Crystal, Space group, Case, Method, Result
Cd2Zn3S3Se2(11-20) surface, R3m, 7.9-Å-thick slab, DFT-LDA, mean NN distance 2.321 angstrom; extent of the slab's atomic coordinates along the surface normal 6.981 angstrom; smallest interatomic separation 2.219 angstrom
SnGeSeTe, Pmc2_1, "two-dimensional (2D) nanosheet, 2 layers thick", rev-vdW-DF2, mean NN distance 2.718 angstrom; separation of the outermost nuclei along the surface normal 8.616 angstrom; mean layer spacing 5.700 angstrom
TlGeF3, P21/m, "sheet, 2 layers", rev-vdW-DF2, mean NN distance 2.068 angstrom; separation of the outermost nuclei along the surface normal 12.14 angstrom; mean layer spacing 7.003 angstrom
TiPtSi, Pnma, "(001) surface, 11.0 Å film", GGA-PBEsol, mean NN distance 2.464 angstrom; extent of the slab's atomic coordinates along the surface normal 9.515 angstrom; smallest interatomic separation 2.366 angstrom